Simulation summary

At the LAK level, InGaBAlAs4 (space group Pm) (remark: doubtful: it includes the strain energy of another functional's geometry) shows a ΔH_f of -0.2 eV/atom. According to PET-OMAD-S (machine-learned potential), CN3Ta3Ti (space group P4mm) has a ΔH_f of -1.2 eV/atom.